| Compound | Space group | System | Functional | Remark | Result |
|---|---|---|---|---|---|
| baddeleyite-type hafnium dioxide | - | B_i center, μ_tot(q = +2) = 1 μB, μ_tot(q = +1) = 0 μB, q = +2 in a metastable atomic configuration | HISS | one charge is never the lowest (negative U); such values missed their lab check | energy released on relaxing charge state +2 from the equilibrium geometry of charge state +1 to its own 1.52 eV; Huang–Rhys factor for lattice relaxation after the charge-state change +1 → +2, evaluated in charge state +2 37; effective phonon frequency ħΩ for charge state +2 in the +2/+1 configuration coordinate diagram 37 meV; energy released on relaxing charge state +1 from the equilibrium geometry of charge state +2 to its own 1.51 eV; Huang–Rhys factor for lattice relaxation after the charge-state change +2 → +1, evaluated in charge state +1 35; effective phonon frequency ħΩ for charge state +1 in the +2/+1 configuration coordinate diagram 39 meV |
| polar orthorhombic (Pca21) ZrO2 with Sc on 6.25% of the cation sites and compensating vacancies on 1.56% of the O sites | - | stress-free, one quasi-random Zr30Sc2O63 cell, lowest unconstrained path found for polarization reversal in 32 formula units | r²SCAN+rVV10 | - | V‡ per cation site 33.83 Å3; theoretical E_gap (at the transition state) 4.29 eV |
| NH2/NH-terminated amorphous Si3N4 (4.3 NH2/nm², 4.3 NH/nm²) | - | reaction Mo(CO)6 → Mo(CO)5* + CO at a full inhibitor layer of methanesulfonic acid (bound by MeSO3H + NH2* → CH3SO3* + NH3; 3.4 per nm²), less one molecule per cell,, in-plane cell area 1.16 nm², pressure of the gas 10 Pa | transition-state theory on ωB97M-V//r²SCAN+rVV10 | not checked against measurements; its edge-sharing tetrahedra may be unusually reactive; one patch of a glass that a learned potential made; the slab has a lower form; with estimated vibrations | Arrhenius activation energy of the reaction from the adsorbed state at 250 °C 1.43 eV; log k (base 10, k in s⁻¹) for the surface reaction from the adsorbed state at 250 °C -1.8; log10 of the rate constant of the reverse reaction in s⁻¹ at 250 °C 6.4; log10 of the reaction probability per surface collision at 250 °C -12.0 |
| YAl3N4 | Cm | interstitial B, an ordered alloy, with the pure elements as reservoirs | DFT-HSE06 | a lower state may be missing; the guest may have taken a host atom's site; not checked against measurements | formation energy ΔEf with the Fermi level at the center of the bandgap -0.28 eV; q minimizing the formation energy E_f(q) at EF = Eg/2 above the VBM 3 e; formation energy (charge +3, Fermi level at VBM) -5.89 eV |
| amorphous InGaZnO4 of low density (5.53 g/cm³) | - | Ga atom (bonded to 5 O; 2.61 Å from the defect) at interstitial H (charge +1; as a hydroxyl; nearest metals Zn at 2.4 Å, Ga at 2.6 Å, Ga at 2.6 Å, In at 3.1 Å and Zn at 3.2 Å) | DFT-r2SCAN | not checked against measurements; a learned potential made the glass; without the cell's charged background, about 0.2 eV higher per unit of positive charge; with the core hole its sign may differ | Ga 1s binding energy shift in the initial-state approximation, relative to the Ga mean in the pristine film 0.15 eV; initial-state Ga 1s core-level binding energy shift relative to the same atom in the defect-free structure 0.34 eV |
| anion dissociation (GaCl2(OCH2CF3)⁻ → GaCl(OCH2CF3) + Cl⁻, gas phase) | - | - | ωB97M-V//ωB97X-D3(BJ) | not checked against measurements | energy change on dissociation at 0 K 2.49 eV |
| anosovite-type tritantalum pentanitride | - | - | r²SCAN+rVV10//rev-vdW-DF2 | on a k-mesh that can miss the band edges | theoretical E_gap 1.60 eV |
| B/P co-doped amorphous silica (3 B and 2 P per 14 Si, Si28B6P4O75 supercell) | - | reaction P=O + HF → P(F)-OH of one molecule with one P=O bond, at one 1.45 Å bond picked as typical, with the attacked P bonded to O at 1.45, O at 1.57, O at 1.57 and O at 1.58 Å, and the double bond's O to P at 1.45 Å, the 2nd of 2 such | transition-state theory on r²SCAN+rVV10 | not checked against measurements; the glass is a bond-switching model; no tunnelling or back reaction | log10 of the pre-exponential factor in s⁻¹ at 900 °C, including the zero-point contribution 12.3 |